Computed values

crystal	symmetry	system	theory	vacuum work function [eV]
(010)-oriented orthorhombic PtNi2Al3 surface	Cmmm, orthorhombic	18.5 Å thick layer	DFT (PBE)	4.90